Calculated properties

- HgCd2SSe2 in Cmc21, orthorhombic: Stillinger-Weber (force field) average volume per atom 26.8 Å^3/atom